Computed values

At the r²SCAN level, the recoil ejection of Ni from the surface of bare NiO(100) (kick along the outward normal to the Ni atom, which has 5 Ni-O bonds to the surface and lies 0.01 Å below the highest atom, 1.38 nm² cell at 0 K) shows a mean length of its Ni-O bonds to the surface (before the kick) of 2.07 Å, a Bader charge of the kicked Ni (before the kick) of 1.21 e and a mean Bader charge of the O bonded to it (before the kick) of -1.21 e.